First-principles data

| Crystal | Space group | Method | Average electron effective mass [m0] |
|---|---|---|---|
| Mg2HgZnSe4 | P-4m2 | DFT-HSE06 | 0.15 |
| AlLi2O2F | No. 164 | DFT-r2SCAN | 0.58 |